When CuBaAs in P6̄m2 is calculated with r²SCAN (remark: without LO-TO splitting), the highest zone-center phonon is 178 cm⁻¹. When SnGe4 in R3m is calculated with PET-OMat-S (machine-learned potential) (remark: without LO-TO splitting), the highest zone-center phonon is 264 cm⁻¹. When Ti3NbC3N in Amm2 is calculated with SevenNet-l3i5 (machine-learned potential) (remark: without LO-TO splitting), the highest zone-center phonon is 700 cm⁻¹. When CuBaP in P6₃/mmc is calculated with GGA-PBEsol (remark: without LO-TO splitting), the highest zone-center phonon is 246 cm⁻¹. We ran GGA-PBEsol on W₂TaN₃ in P6₃mc (remark: without LO-TO splitting) and found that its highest zone-center phonon is 736 cm⁻¹. We ran optB88-vdW on AlSrNaF₆ in P312 (remark: without LO-TO splitting) and found that its highest zone-center phonon is 541 cm⁻¹. We ran r²SCAN on AlIn₃As₄ in P4̄3m (remark: without LO-TO splitting) and found that its highest zone-center phonon is 328 cm⁻¹. We ran HSE06 on ZnRhV in P4/nmm (-2% biaxial strain in the (001) plane) (remark: without LO-TO splitting) and found that its highest zone-center phonon is 379 cm⁻¹. We ran GGA-PBEsol on K₂GeH₆ in Fm3̄m (on the lattice of K2SiH6) (remark: without LO-TO splitting) and found that its highest zone-center phonon is 1658 cm⁻¹. When LaSr₂LiSe₄ in P2/m is calculated with HSE06 (remark: without LO-TO splitting), the highest zone-center phonon is 204 cm⁻¹. We ran r²SCAN on chalcopyrite CdSnAs2 in I-42d (remark: doubtful: differences from other cells or methods may come from unequal k-meshes, smearings or other settings; without LO-TO splitting) and found that its highest zone-center phonon is 226 cm⁻¹. We ran PET-OMAD-S (machine-learned potential) on HgCdZn₂S₃Se in Pm (+2.4% biaxial strain in the (001) plane, other dimensions held) (remark: without LO-TO splitting) and found that its highest zone-center phonon is 289 cm⁻¹. When WH in P63/mmc (-4.5% biaxial strain in the (0001) plane, other dimensions held) is calculated with HSE06 (remark: without LO-TO splitting), the highest zone-center phonon is 1232 cm⁻¹. We ran EAM (force field) on Cu2Al3 in P-3m1 (+2% uniaxial strain along [11-20]) (remark: without LO-TO splitting) and found that its highest zone-center phonon is 402 cm⁻¹. We ran GGA-PBEsol on Bi₄Ir₄Se₃S in R3 (remark: without LO-TO splitting) and found that its highest zone-center phonon is 301 cm⁻¹. When BaCuZnSn in R3m is calculated with SevenNet-0 (machine-learned potential) (remark: without LO-TO splitting), the highest zone-center phonon is 149 cm⁻¹.